Computed values

ZnHg<sub>2</sub>Te<sub>3</sub> in Imm2 by DFT (PBE) => distance from tellurium to the furthest atom in its first coordination sphere 2.880 Å
SnHfSe<sub>2</sub>Te<sub>2</sub> in Pm, -2.4% biaxial strain in the (100) plane by r²SCAN+D3(BJ) => distance from tellurium to the furthest atom in its first coordination sphere 2.931 Å, strain perpendicular to the (100) plane 1.625 %
GeSb<sub>2</sub>SeTe<sub>3</sub> in Cm, -2% biaxial strain in the (010) plane by rev-vdW-DF2 => distance from tellurium to the furthest atom in its first coordination sphere 3.222 Å, strain perpendicular to the (010) plane 1.215 %
BiSbTe<sub>3</sub> in P2/m, +1% uniaxial strain along [010] by PBE+D3(BJ) => distance from tellurium to the furthest atom in its first coordination sphere 3.216 Å, average transverse strain -0.335 %
HgCd<sub>3</sub>Te<sub>4</sub> in Cm, +2% biaxial strain in the (100) plane by DFT (PBEsol) => distance from tellurium to the furthest atom in its first coordination sphere 2.849 Å, strain perpendicular to the (100) plane -1.638 %
Pb<sub>6</sub>S<sub>3</sub>SeTe<sub>2</sub> in C2/m, -1.6% uniaxial strain along [100] by DFT (PBE) => distance from tellurium to the furthest atom in its first coordination sphere 3.242 Å, average transverse strain 0.534 %
LaTe3 in Cmcm, +1% uniaxial strain along [010] by PBE+D3(BJ) => distance from tellurium to the furthest atom in its first coordination sphere 3.400 Å, average transverse strain -0.092 %
Bi4O4TeSe in Cmmm, +1% uniaxial strain along [010] by DFT (r2SCAN) => distance from tellurium to the furthest atom in its first coordination sphere 3.940 Å, average transverse strain -0.188 %
BiNbTe4 in Imma, #74, -0.5% biaxial strain in the (010) plane by DFT (r2SCAN) => distance from tellurium to the furthest atom in its first coordination sphere 3.374 Å, strain perpendicular to the (010) plane 0.632 %
Sn<sub>3</sub>Pb<sub>4</sub>Te<sub>7</sub> in C2/m, +2% uniaxial strain along [100] by DFT (PBE) => distance from tellurium to the furthest atom in its first coordination sphere 3.337 Å, average transverse strain -0.255 %
ZnHgSTe in Pmm2, +0.8% biaxial strain in the (001) plane by DFT (PBE) => distance from tellurium to the furthest atom in its first coordination sphere 2.827 Å, strain perpendicular to the (001) plane -0.994 %
MnCrTe<sub>2</sub> in Pnnm, +0.75% biaxial strain in the (001) plane by DFT (LDA) => distance from tellurium to the furthest atom in its first coordination sphere 2.684 Å, strain perpendicular to the (001) plane -0.579 %
Ge6SSe3Te2 in C2/m, at 1.5 GPa by DFT (r2SCAN) => distance from tellurium to the furthest atom in its first coordination sphere 2.951 Å, relative volume variation -2.877 %
GeSc<sub>2</sub>TeS<sub>3</sub> in Imm2, +1.2% biaxial strain in the (001) plane by DFT (LDA) => distance from tellurium to the furthest atom in its first coordination sphere 2.893 Å, strain perpendicular to the (001) plane -0.516 %
MnOTe in Imm2 by DFT (PBEsol) => distance from tellurium to the furthest atom in its first coordination sphere 2.677 Å
Ge<sub>8</sub>S<sub>2</sub>Se<sub>5</sub>Te in Pm, -1% uniaxial strain along [100] by rev-vdW-DF2 => distance from tellurium to the furthest atom in its first coordination sphere 2.789 Å, average transverse strain 0.325 %
MnSeTe in P2<sub>1</sub>/c, -1.2% uniaxial strain along [001] by DFT (PBEsol) => distance from tellurium to the furthest atom in its first coordination sphere 2.841 Å, average transverse strain 0.143 %
In<sub>2</sub>TeS in Ima2, at 4 GPa by DFT (r2SCAN) => distance from tellurium to the furthest atom in its first coordination sphere 2.794 Å, relative volume variation -11.69 %
Pt<sub>2</sub>S<sub>2</sub>SeTe in C2/m, +0.5% uniaxial strain along [010] by r²SCAN+D3(BJ) => distance from tellurium to the furthest atom in its first coordination sphere 2.680 Å, average transverse strain -0.474 %
Mo<sub>4</sub>S<sub>3</sub>Te<sub>5</sub> in Cm, -3.6% uniaxial strain along [010] by r²SCAN+rVV10 => distance from tellurium to the furthest atom in its first coordination sphere 2.747 Å, average transverse strain 0.742 %
Sn<sub>2</sub>Cd<sub>2</sub>S<sub>3</sub>Te in Pmmm, at 3 GPa by DFT (PBE) => distance from tellurium to the furthest atom in its first coordination sphere 2.969 Å, relative volume variation -4.790 %
Cd<sub>4</sub>PTe<sub>2</sub>Br in Pmm2, +0.8% uniaxial strain along [100] by DFT (PBE) => distance from tellurium to the furthest atom in its first coordination sphere 2.973 Å, average transverse strain -0.292 %
PtVTe<sub>4</sub> in P2/m, +1.5% uniaxial strain along [001] by PBE+D3(BJ) => distance from tellurium to the furthest atom in its first coordination sphere 2.747 Å, average transverse strain -0.608 %
Ge4STeSe2 in Pm, -0.5% biaxial strain in the (001) plane by rVV10 => distance from tellurium to the furthest atom in its first coordination sphere 2.867 Å, strain perpendicular to the (001) plane 0.315 %
Pb<sub>8</sub>Se<sub>7</sub>Te in C2/m, +1% biaxial strain in the (100) plane by DFT (r2SCAN) => distance from tellurium to the furthest atom in its first coordination sphere 3.209 Å, strain perpendicular to the (100) plane -1.039 %
ZnHgCdTe<sub>3</sub> in Imm2, -3% biaxial strain in the (001) plane by DFT (r2SCAN) => distance from tellurium to the furthest atom in its first coordination sphere 2.818 Å, strain perpendicular to the (001) plane 3.704 %
V<sub>3</sub>WSeTe<sub>7</sub> in Pm, +1% biaxial strain in the (001) plane by r²SCAN+rVV10 => distance from tellurium to the furthest atom in its first coordination sphere 2.844 Å, strain perpendicular to the (001) plane -0.643 %
MnTe in Cmcm by DFT (PBEsol) => distance from tellurium to the furthest atom in its first coordination sphere 2.841 Å
Al<sub>2</sub>MnTe<sub>4</sub> in Fmm2, -0.8% biaxial strain in the (001) plane by DFT (PBEsol) => distance from tellurium to the furthest atom in its first coordination sphere 2.666 Å
Ge<sub>2</sub>Bi<sub>2</sub>Te<sub>5</sub> in Cm, -2% biaxial strain in the (100) plane by DFT (PBE) => distance from tellurium to the furthest atom in its first coordination sphere 3.491 Å, strain perpendicular to the (100) plane 1.050 %
Te<sub>4</sub>Se<sub>5</sub> in P1, +0.75% biaxial strain in the (100) plane by DFT (PBEsol) => distance from tellurium to the furthest atom in its first coordination sphere 3.274 Å, strain perpendicular to the (100) plane -0.736 %
Hg<sub>3</sub>CdSTe<sub>3</sub> in Pmm2, +1.5% uniaxial strain along [100] by DFT (PBE) => distance from tellurium to the furthest atom in its first coordination sphere 2.902 Å, average transverse strain -0.496 %